Crystal & Case & Theory & Remark & Energy of the heaped or upright form less the flat-lying form [eV] \\
\hline
a 4-atom Mo cluster on monolayer 1T-PtSe2 & unreacted with the surface & r²SCAN+rVV10 & this method missed its lab check; rests on an intact structure that is metastable against reacting with the surface; the heaped form may be barely stable, or a saddle; the flat form isn't level & -0.19 \\